Calculated properties

Compound; Symmetry; Theory; Remark; Result
K₃Ac₃US₈; R-3m; r2SCAN+rVV10; -; "electron density of states mass 11 m_e; effective density of conduction states at 300 K 8.6e+20 per cm³; distance to the next conduction band of its spin 0.11 eV; hole mass 28 m_e; hole density of states mass 11 m_e; effective density of valence states at 300 K 8.7e+20 per cm³"
BaAgIrF₆; P312; r2SCAN; -; "hole mass (in the ab plane) 35 m_e; hole mass (along c) 27 m_e"
layered perovskite Na₂Eu₂Ti₃O₁₀; -; HSE06; -; computed least direct gap 1.81 eV
Ca2MoO4F; C2/m; r2SCAN+U; -; "field gradient Vzz (Ca) 1.55 ×10²¹ V/m²; field gradient's asymmetry (Ca) 0.97; quadrupole coupling size (Ca) 1.53 MHz; highest NQR line (Ca) 0.295 MHz; field gradient Vzz (Mo) -13.6 ×10²¹ V/m²; field gradient's asymmetry (Mo) 0.51"
TlSr2YBr8; P2/m; r2SCAN+rVV10; -; distance to the next valence band 0.80 eV
Rh₅AuGa₄; P4/mmm; r2SCAN; -; "states at the Fermi level per eV per atom of its element (Rh 4d) 0.44; states at the Fermi level per eV per atom of its element (Au 5d) 0.18; states at the Fermi level per eV per atom of its element (Ga 4s) 0.012; states at the Fermi level per eV per atom of its element (Ga 4p) 0.083"
Ba₃In₂PuO₉; P-3m1; r2SCAN; -; sizes of spin moments (with spin-orbit coupling, Pu) 1.86 μB
Y₂Cu₄GaAl₃; P-4m2; r2SCAN; metallic, and in good metals electrons carry most of the heat; "bulk over shear modulus 2.46; longitudinal sound speed 5.24 km/s; transverse sound speed 2.69 km/s; mean sound speed 3.02 km/s; Debye temperature 349 K; minimum lattice thermal conductivity 0.89 W/(m K)"
C₁₆H₂₂O₁₀Pb₂; P-1; r2SCAN shifted to the HSE06 gap+SOC; -; "refractive index at 589 nm (at 47° from b) 1.67; refractive index at 589 nm (at 25° from a) 1.80; refractive index at 589 nm (at 34° from c) 1.82"
SrNi₃Zn₂; P6/mmm; r2SCAN; -; "interband ε2 (3 eV) 10; interband ε2 (5 eV) 4.8"
SrPtRhO₆; P312; r2SCAN shifted to the HSE06 gap; -; "refractive index at long wavelengths 3.69; electronic permittivity 13.6; refractive index at 589 nm 2.08; birefringence at long wavelengths 1.291; birefringence at 589 nm 0.463; onset of direct absorption at 1 per μm 0.70 eV"
TiPd₃In₂; Cmmm; r2SCAN; -; "absorption of a small sphere in water (400 to 700 nm) 14 μm²/μm³; absorption of a small sphere in water (700 to 1350 nm) 5.7 μm²/μm³"